Computed values

[r²SCAN-D4/SMD//B3LYP-D4] acidic In–P hydrolysis (cluster: In(OH)2(H2O)-PH2, model for: InP, etchant: aq. H3O⁺), hydrolysis reaction, 3 additional explicit waters, etchant concentration 1 mol/L (remark: this method missed its lab check; the metal has fewer neighbors than in many solids, so may react far more easily than its film; the metal may hold too few waters; ωB97M-V's barriers on metals are below measured ones): Gibbs free energy barrier at 25 °C (largest rise from the reactants or any preceding minimum) = 74.7 kJ/mol, log10 of the Eyring rate constant per bond (s⁻¹) at 25 °C and 1 M etchant = -0.3
[PBE0-D3(BJ)/SMD//B3LYP-D4] cleavage of the Ta–O bond by aqueous HF2⁻ in the TaO(OH)2-OTaO(OH)2 cluster model of Ta2O5, 6 additional explicit waters, etchant concentration 1 mol/L, via initial coordination of the entering group to the metal (remark: this method missed its lab check; rough, as its top isn't a saddle; the metal has fewer neighbors than in many solids, so may react far more easily than its film; the metal may hold too few waters; ωB97M-V's barriers on metals are below measured ones; forms with a further bridge, which can be much lower, were left out): Gibbs free energy barrier at 25 °C (largest rise from the reactants or any preceding minimum) = 56.6 kJ/mol, log10 of the Eyring rate constant per bond (s⁻¹) at 25 °C and 1 M etchant = 2.9
[ωB97M-V/C-PCM//B3LYP-D4] Si–Si bond breaking by HF attack on SiF3-SiH2SiH3 in water (cluster model for Si), 3 additional explicit water molecules, 1 M etchant, associative mechanism (remark: this method missed its lab check; B3LYP-D4 and ωB97M-V disagree, so the saddle may be misplaced): Gibbs free energy barrier at 25 °C (largest rise from the reactants or any preceding minimum) = 104.2 kJ/mol, log10 of the Eyring rate constant per bond (s⁻¹) at 25 °C and 1 M etchant = -5.5
[ωB97M-V/C-PCM//B3LYP-D4] cleavage of the Si–O bond by aqueous HF2⁻ in the SiH2(GeH3)-OH cluster model of SiGe, 3 additional explicit water molecules, 1 M etchant, associative mechanism (remark: this method missed its lab check; rough, as its top isn't a saddle): Gibbs free energy barrier at 25 °C (largest rise from the reactants or any preceding minimum) = 55.0 kJ/mol, log10 of the Eyring rate constant per bond (s⁻¹) at 25 °C and 1 M etchant = 3.2
[ωB97M-V/SMD//B3LYP-D4] aqueous cleavage of the Si-O bond of Si-OH at a corner of the cage Si4O6, whose other corners bear H (a cluster model of SiO2) by HF, 3 additional explicit water molecules, 1 M etchant, associative mechanism (remark: this method missed its lab check): Gibbs free energy barrier at 25 °C (largest rise from the reactants or any preceding minimum) = 44.8 kJ/mol, log10 of the Eyring rate constant per bond (s⁻¹) at 25 °C and 1 M etchant = 5.0, dilute-limit log k at 25 °C (k = second-order Eyring rate constant per bond in M⁻¹ s⁻¹) = 5.0
[ωB97M-V/C-PCM//B3LYP-D4] Si–N bond scission by aqueous HF/H3PO4 in the SiN_x model cluster Si(NHSiH3)2(NH2)-NH2, microsolvated by 3 additional H2O, c(preassociated etchant) = 1 mol/L, associative path (remark: this method missed its lab check; ωB97M-V's Si-N barriers are far below those from measured etch rates): Gibbs free energy barrier at 25 °C (largest rise from the reactants or any preceding minimum) = 33.0 kJ/mol, common logarithm of the transition-state theory (TST) rate per bond per second with 1 molar pre-associated etchant at 25 °C = 7.0
[DLPNO-CCSD(T)/CBS//B3LYP-D4 plus ωB97M-V/SMD solvation] Si–O bond cleavage by aqueous F⁻ in the low-k organosilicate cluster model Si(CH3)F2-OSiH3, 3 additional explicit water molecules, 1 M etchant, associative mechanism (remark: this method missed its lab check; rough, as its top isn't a saddle): Gibbs free energy barrier at 25 °C (largest rise from the reactants or any preceding minimum) = 76.8 kJ/mol, log10 of the Eyring rate constant per bond (s⁻¹) at 25 °C and 1 M etchant = -0.7
[ωB97M-V/C-PCM//B3LYP-D4] aqueous-phase HF attack cleaving the Ti–N linkage of the TiF3-NHTi(OH)3 cluster representing an oxidized titanium nitride surface, 3 additional explicit waters, etchant concentration 1 mol/L, via initial coordination of the entering group to the metal (remark: this method missed its lab check; the metal has fewer neighbors than in many solids, so may react far more easily than its film; the metal may hold too few waters; ωB97M-V's barriers on metals are below measured ones; forms with a further bridge, which can be much lower, were left out): Gibbs free energy barrier at 25 °C (largest rise from the reactants or any preceding minimum) = 31.8 kJ/mol, log10 of the Eyring rate constant per bond (s⁻¹) at 25 °C and 1 M etchant = 7.2